Calculated properties

RPBE//rev-vdW-DF2 gives the reaction O3* → O2* + O* on Ru(0001) precovered with 1.3 (Cp) per nm² (1.59 nm² cell) (remark: an adsorbed state may be short-lived; it may split as it lands; no saddle, as the path falls straight to the products; a reactant or product has no intact minimum; further bonds break past the saddle) a peak energy of the proposed pathway relative to the adsorbed products at infinite separation of 3.02 eV.